Computed values

According to r2SCAN molecular dynamics, the recoil ejection of Cl from the surface of initially bare cubic TaN(100), then modified (added Cl: 2.6 per nm²) (0.77 nm² slab at 0 K, outermost Cl with 1 bond to substrate Ta, launched at 4.657 eV along the outward normal, single run) (remark: the fragment may still share charge with the slab where its flight was stopped) has a restoring force on Cl at 10.4 fs of 2.12 eV/Å, a restoring force on Cl at 22.91 fs of 1.85 eV/Å, a restoring force on Cl at 37.71 fs of 1.22 eV/Å, a restoring force on Cl at 51.62 fs of 0.77 eV/Å and a restoring force on Cl at 71.27 fs of 0.43 eV/Å.